Simulation summary

Calculations on Pt2SrSb2 (space group I4/mmm) with r2SCAN yield a R(450 nm) of 54 %, a R(550 nm) of 59 %, a R(633 nm) of 52 % and a R(650 nm) of 51 %.

With r2SCAN, we obtain for Ca2LaNi2 (space group C2/c) a stiffness matrix element C46 of -2.6 GPa.

Calculations on La2SrTe3 (space group P-3m1) with r2SCAN+rVV10 yield a ratio of absorption cross-section to particle volume for a small sphere suspended in water at wavelengths of 400 to 700 nm of 12 μm²/μm³ and a ratio of absorption cross-section to particle volume for a small sphere suspended in water at wavelengths of 700 to 1350 nm of 21 μm²/μm³.

With r2SCAN, we obtain for NiCoSc2 (space group P4/mmm) an unscreened free-carrier plasma energy ħω_p of 5.26 eV, a lowest principal unscreened plasma frequency of 5.01 eV, a position of the lowest plasmon resonance of 13.58 eV, a fraction of incident sunlight absorbed by an opaque specimen of 48 %, a T_vis of a 10 nm film of 33 % and a bandwidth of hyperbolic dispersion of 0.00 eV.

Calculations on C18H20N4NiO6 (space group P-1) with r2SCAN+rVV10 shifted to the HSE06 gap yield a direct absorption edge (α = 1 μm⁻¹) of 4.82 eV, a calculated absorption threshold measured from the band-gap energy of 0.33 eV, a direct absorption edge (α = 10 μm⁻¹) of 5.26 eV, an α_direct at λ = 589 nm of 0.00 per μm and an ideal solar cell efficiency for a 0.5 μm thick absorber with direct absorption only of 0.0 %.

With r2SCAN+U, we obtain for Ba2Ti2O5 (space group Pmmm) an imaginary dielectric function ε_2 (interband only) at 0.5 eV of 0.11, an imaginary dielectric function ε_2 (interband only) at 0.75 eV of 0.80, an imaginary dielectric function ε_2 (interband only) at 1 eV of 6.1, an imaginary dielectric function ε_2 (interband only) at 1.25 eV of 2.4, an imaginary dielectric function ε_2 (interband only) at 1.5 eV of 1.4 and an imaginary dielectric function ε_2 (interband only) at 2 eV of 0.79.

Calculations on AuCu14Pt (space group Amm2) with r2SCAN yield a d_NN(Cu–Cu) of 2.49 Å, a nearest-neighbour Cu–Au distance of 2.57 Å and a nearest-neighbour Pt–Cu distance of 2.57 Å.

With r2SCAN, we obtain for Zn3AgY4 (space group R-3m) an unscreened free-carrier plasma energy ħω_p of 3.57 eV, a lowest principal unscreened plasma frequency of 3.40 eV, a position of the lowest plasmon resonance of 12.61 eV, a fraction of incident sunlight absorbed by an opaque specimen of 47 %, a T_vis of a 10 nm film of 32 % and a bandwidth of hyperbolic dispersion of 0.00 eV.